Calculated properties

GeMo2Sb2Si in P-4m2 / HSE / computed band gap 0.00 eV